Within r²SCAN+rVV10, a surface Ru atom (bonded to H and 9 Ru; level with the adsorbate-free surface's top heavy atom; one of 6 alike) beside reacted GeH4 (split into GeH (on Ru) and 3 × H (on Ru)) on bare Ru(0001) surface (areal coverage of 0.99 per square nanometer) (remark: other products may be lower) is found to have a bond length Ru-H of 1.95 Å, a shortest bond length Ru-Ru of 2.58 Å and a longest bond length Ru-Ru of 2.72 Å.